Computed values

Within HSE06 on r2SCAN geometries, an O atom (bonded to 1 In, 1 Ga and 1 Zn at 1.80 to 2.18 Å) in amorphous phase of InGaZnO$_4$ (270 K/ps quench) (sample 2, generated by quenching, no defect introduced) (remark: such values missed their lab check; a learned potential made the glass) is found to have a quadrupole coupling C_Q of ¹⁷O of 5.00 MHz.